Compound & Symmetry & Case & Method & Remark & Result \\
\hline
orthorhombic Au$_{2}$InSn(100) surface & Pmn2$_{1}$, no. 31 & 6.1 Å thin film & GGA-PBEsol & doubtful & density of states within about 0.2 eV of the Fermi level 0.363 states/eV per atom \\
TaPtS$_{3}$Se & - & ultrathin sheet & r²SCAN & - & work function 5.0 eV \\